DFT results

compound & symmetry & case & method & result \\
\hline
La2PbTiO6 & R3 & - & HSE06 & E$_{form}$ -2.95 eV per atom \\
FeCo$_6$Pt$_7$ & #12 & (001) biaxial strain, ε = +1% & PBEsol & average volume per atom 13.1 Å3/atom \\